bare (110) face of tungsten, reaction Ru(EtCp)2 → C14H17Ru* + H* (by C-H scission; Ru(EtCp)2 = bis(ethylcyclopentadienyl)ruthenium) at a full inhibitor layer of butanethiol (bound by BuSH → C4H9* + S* + ½ H2; 2.7 per nm²), less one molecule per cell,, 1.48 nm² supercell, gas pressure 10 Pa
functional: transition-state theory on r2SCAN+rVV10
remark: not checked against measurements; a spectator ligand has slipped on or left its metal; no path to this product was searched; with estimated vibrations
log10(k_rev/s⁻¹) at 250 °C: 0.2

amorphous HfO2 with 6.7×10¹⁴ OH/cm², reaction O-H* + Hf(NEtMe)4 → O-Hf(NEtMe)3* + HNEtMe (Hf(NEtMe)4 = tetrakis(ethylmethylamido)hafnium) at a full inhibitor layer of bis(dimethylamino)dimethylsilane (bound by SiMe2(NMe2)2 + H* → SiC4H12N* + C2H7N; 1.7 per nm²), less one molecule per cell,, 1.19 nm² supercell, gas pressure 10 Pa
functional: transition-state theory on rev-vdW-DF2//r2SCAN+rVV10
remark: not checked against measurements; one patch of a glass that a learned potential made; other bonds change too; with estimated vibrations
log10(k_rev/s⁻¹) at 250 °C: 13.0
log10 of the probability of reaction per gas-surface collision at 250 °C: -1.3

bare Ru(0001), reaction Hf(MeCp)2Me(OMe) → C14H19HfO* + H* (by C-H scission; Hf(MeCp)2Me(OMe) = methoxo(methyl)bis(methylcyclopentadienyl)hafnium) at a full inhibitor layer of butanal (bound by butanal → C4H7O* + ½ H2; 3.8 per nm²), 1.57 nm² cell, gas at 10 Pa
functional: transition-state theory on optB88-vdW//r2SCAN+rVV10
remark: not checked against measurements; a product has no bond to the surface, and might desorb; the inhibitors move aside, over an unknown barrier; with estimated vibrations
log10(k_rev/s⁻¹) at 250 °C: 9.6

(0001)-oriented 4H-SiC whose topmost Si atoms each carry one OH, reaction O-H* + MoO2Cl2 → O-MoO2Cl* + HCl, 0.98 nm² supercell, gas pressure 10 Pa
functional: transition-state theory on ωB97M-V//r2SCAN+rVV10
remark: r2SCAN+rVV10 missed its lab check on sticking probabilities; a higher saddle may lie on the way; a lower path may exist; on the hexagonally stacked one of this polytype's two terraces
log10(k_rev/s⁻¹) at 250 °C: -0.7

bare (111) face of copper, reaction [C5H7O2]* + AlMe2(OiPr) → Me* + [C5H7O2]AlMe(OiPr)* (AlMe2(OiPr) = isopropoxodimethylaluminium) at a full inhibitor layer of acetylacetone (enol) (bound by Hacac → C5H7O2* + ½ H2; 2.7 per nm²), 1.48 nm² supercell, gas pressure 10 Pa
functional: transition-state theory on r2SCAN+rVV10
remark: not checked against measurements; a product has no bond to the surface, and might desorb; from a constrained structure, not a true saddle; with estimated vibrations
log10(k_rev/s⁻¹) at 250 °C: 1.4

amorphous Al2O3 with 7.2×10¹⁴ OH/cm², reaction [C6H5N]H* + Ru(EtCp)2 → [C6H5N]Ru(EtCp)* + EtCpH (Ru(EtCp)2 = bis(ethylcyclopentadienyl)ruthenium) at a full inhibitor layer of aniline (bound by aniline + OH* → C6H6N* + H2O; 4.5 per nm²), less one molecule per cell,, 1.11 nm² supercell, gas pressure 10 Pa
functional: transition-state theory on HSE06-D3(BJ)//r2SCAN+rVV10
remark: not checked against measurements; a higher saddle may lie on the way; one patch of a glass that a learned potential made; the slab has a lower form; with estimated vibrations
log10(k_rev/s⁻¹) at 250 °C: 4.8
log10 of the probability of reaction per gas-surface collision at 250 °C: -39.4

bare Mo(110), reaction C4H9S* + H2O → BuSH + OH* at a full inhibitor layer of butanethiol (bound by BuSH → C4H9S* + ½ H2; 5.9 per nm²), 1.54 nm² cell, gas at 10 Pa
functional: transition-state theory on r2SCAN+rVV10
remark: this method missed its lab check on layers' densities and losses; a higher saddle may lie on the way
log10(k_rev/s⁻¹) at 250 °C: 11.5
log10 of the probability of reaction per gas-surface collision at 250 °C: -13.0

hydroxylated monoclinic ZrO2 (-111) surface with a bridging OH density of 4.5 nm⁻², reaction O-H* + Zr(NMe2)4 → O-Zr(NMe2)3* + HNMe2 (Zr(NMe2)4 = tetrakis(dimethylamido)zirconium), 1.33 nm² supercell, gas pressure 10 Pa
functional: transition-state theory on HSE06-D3(BJ)//r2SCAN+rVV10
remark: r2SCAN+rVV10 missed its lab check on sticking probabilities; a lower path may exist
log10(k_rev/s⁻¹) at 250 °C: 6.3
log10 of the probability of reaction per gas-surface collision at 250 °C: 0.0

a-Si3N4 with 4.3 NH2/nm² and 4.3 NH/nm², reaction N-H* + Mo(NMe2)4 → N-Mo(NMe2)3* + HNMe2 (Mo(NMe2)4 = tetrakis(dimethylamido)molybdenum) at a full inhibitor layer of acetic acid (bound by AcOH + NH2* → C2H3O2* + NH3; 4.3 per nm²), less one molecule per cell,, 1.16 nm² supercell, gas pressure 10 Pa
functional: transition-state theory on HSE06-D3(BJ)//r2SCAN+rVV10
remark: not checked against measurements; its edge-sharing tetrahedra may be unusually reactive; its electronic state is in doubt; one patch of a glass that a learned potential made; the slab has a lower form; with estimated vibrations
log10(k_rev/s⁻¹) at 250 °C: 1.6

bare TiN(100), reaction [C6H13S]* + Ru(tmm)(CO)3 → [C6H13S]Ru(tmm)(CO)2* + CO (Ru(tmm)(CO)3 = tricarbonyl(trimethylenemethane)ruthenium) at a full inhibitor layer of hexanethiol (bound by HexSH → C6H13S* + ½ H2; 5.6 per nm²), less one molecule per cell,, 1.78 nm² cell, gas at 10 Pa
functional: transition-state theory on optB88-vdW//r2SCAN+rVV10
remark: not checked against measurements; a higher saddle may lie on the way; an unconfirmed saddle; other bonds change too; with estimated vibrations
log10(k_rev/s⁻¹) at 250 °C: 6.8
log10 of the probability of reaction per gas-surface collision at 250 °C: -29.1

amorphous SiO2 with 4.1×10¹⁴ OH/cm², reaction O-H* + HfCp(NMe2)3 → O-Hf(C5H5)(NMe2)2* + HNMe2 (HfCp(NMe2)3 = (cyclopentadienyl)tris(dimethylamido)hafnium) at a full inhibitor layer of (dimethylamino)trimethylsilane (bound by SiMe3(NMe2) + H* → SiC3H9* + C2H7N; 2.8 per nm²), 1.45 nm² supercell, gas pressure 10 Pa
functional: transition-state theory on ωB97M-V//r2SCAN+rVV10
remark: not checked against measurements; a spectator ligand has slipped on or left its metal; from a constrained structure, not a true saddle; one patch of a glass that a learned potential made; the slab has a lower form; with estimated vibrations
log10(k_rev/s⁻¹) at 250 °C: 10.2

Cu2O(100) with 5.6×10¹⁴ cm⁻² bridging OH (copper native oxide model), reaction [C2H5O]* + Hf(NMe2)4 → NMe2* + [C2H5O]Hf(NMe2)3 (Hf(NMe2)4 = tetrakis(dimethylamido)hafnium) at a full inhibitor layer of ethanol (bound by EtOH + OH* → C2H5O* + H2O; 5.6 per nm²), 1.43 nm² supercell, gas pressure 10 Pa
functional: transition-state theory on optB88-vdW//r2SCAN+rVV10
remark: not checked against measurements; a higher saddle may lie on the way; from a constrained structure, not a true saddle; in the adsorbed product the ligand only bridges to the surface; with estimated vibrations
log10(k_rev/s⁻¹) at 250 °C: 10.4